Calculated properties

With rev-vdW-DF2, we obtain for CoCl₂* → CoCl* + Cl* on Al/Co-terminated CoAl(110) with 6.6 preadsorbed CH₃ per nm² (simulation cell of 0.91 nm² in the surface plane) (remark: this method missed its lab check on clean surfaces' barriers; the layer rearranges into a higher form than its reference, and a lower one may exist) an activation energy from the adsorbed reactant of 0.65 eV.
Calculations on the reaction Ni(iPr-amd)2* → Ni(CH3CH(CH3)NC(CH3)NC(CH3)CH3)(iPr-amd)* + H* on Al/Ni-terminated NiAl(110) precovered with 0.6 iPr-amd per nm² (1.64 nm² cell, iPr-amd: N,N'-diisopropylacetamidinate) with RPBE//rev-vdW-DF2 (remark: the layer rearranges into a higher form than its reference, and a lower one may exist; the reactant is unbound in this method, so this means little) yield an activation energy from the adsorbed reactant of 1.57 eV.
With optB88-vdW//rev-vdW-DF2, we obtain for CH₃(ads) → CH₂(ads) + H(ads) on Al₃Ti(110) (Al termination, C precoverage 12.1 nm⁻²) (simulation cell of 1.4 nm² in the surface plane) (remark: the same calculation in rev-vdW-DF2 missed its lab check on clean surfaces' barriers; the surface itself rearranges; the layer rearranges into a lower form than its reference; the layer has a lower arrangement that the search missed; counts from the reactant's rearranged layer; the search may have missed a lower arrangement of the layer; may include a further rebuilding of the surface) an activation energy from the adsorbed reactant of 1.21 eV.
With RPBE//rev-vdW-DF2, we obtain for the reaction CH3CH2I* → CH3CHI* + H* on Ru(0001) precovered with 2.5 acac per nm² (1.59 nm² cell, acac: acetylacetonate) (remark: the barrier may be too high, as the path starts above the reactants' lowest state; the reactant is unbound in this method, so this means little) an activation energy from the adsorbed reactant of 0.76 eV.
With r²SCAN+rVV10//rev-vdW-DF2, we obtain for the reaction SiFI2* → SiI2* + F* on Si-terminated ZrSi2(021) (axes c < a < b) (remark: the same calculation in rev-vdW-DF2 missed its lab check) an activation energy from the adsorbed reactant of 0.93 eV.
Calculations on the reaction Ni(dmap)2* → Ni(CH3N(CH3)CH2C(CH3)O)(dmap)* + H* on Ni/Si-terminated NiSi(010) (axes b < a < c) (dmap: 1-dimethylamino-2-propoxide) with optB88-vdW//rev-vdW-DF2 (remark: the same calculation in rev-vdW-DF2 missed its lab check; a much lower path may exist) yield an activation energy from the adsorbed reactant of 1.43 eV and a transition-state energy referenced to the vapor-phase reactant of -2.39 eV.
With r²SCAN+rVV10//rev-vdW-DF2, we obtain for splitting of Al(CH₃)₂F* into Al(CH₃)F* + CH₃* on the mixed aluminum/ruthenium-terminated RuAl(110) surface (remark: the same calculation in rev-vdW-DF2 missed its lab check; the slab's lower magnetic state isn't used) an activation energy from the adsorbed reactant of 0.02 eV and a transition-state energy referenced to the vapor-phase reactant of -2.06 eV.
Calculations on HCN* ⟶ CH* + N* on a 2.0 nm⁻² N-precovered, Si-terminated NbSi₂(101̄2) surface (simulation cell of 1.53 nm² in the surface plane) with r²SCAN+rVV10//rev-vdW-DF2 (remark: the same calculation in rev-vdW-DF2 missed its lab check on clean surfaces' barriers; the surface itself rearranges; the search may have missed a lower arrangement of the layer) yield an activation energy from the adsorbed reactant of 0.97 eV, a reverse activation barrier from the separately adsorbed products of 1.90 eV and a ΔE_a,app (covered − clean), with gas-phase reference states of 0.10 eV.
Calculations on the reaction cyclo[CCHCH2CHCHCHCHCH]* → cyclo[CCCH2CHCHCHCHCH]* + H* on Al/Cu-terminated θ-CuAl2(101) with RPBE//rev-vdW-DF2 yield an activation energy from the adsorbed reactant of 1.03 eV.
With optB88-vdW//rev-vdW-DF2, we obtain for the dissociation of adsorbed CHCHCHC into adsorbed CCHCHC and H on Rh(100) (remark: the same calculation in rev-vdW-DF2 missed its lab check) an activation energy from the adsorbed reactant of 0.41 eV.
Calculations on bond scission in Hf(CH₃)* yielding Hf(CH₂)* + H* on Si-terminated HfSi(210) (axes chosen so that b < c < a) with optB88-vdW//rev-vdW-DF2 (remark: the same calculation in rev-vdW-DF2 missed its lab check) yield an activation energy from the adsorbed reactant of 1.06 eV.
Calculations on the Si₃H₈* → SiH₃SiHSiH₃* + H* step on Co/Si-terminated CoSi(100) carrying 3.2 preadsorbed N,N'-dimethylacetamidinate (Me-amd) ligands per nm² (1.56 nm² cell, Me-amd: N,N'-dimethylacetamidinate) with r²SCAN+rVV10//rev-vdW-DF2 (remark: the same calculation in rev-vdW-DF2 missed its lab check on clean surfaces' barriers; it may split as it lands; the layer has a lower arrangement that the search missed; the barrier may be far too high, as the path may not begin at the reactant's lowest pose; the slab's lower magnetic state isn't used) yield an activation energy from the adsorbed reactant of 0.75 eV.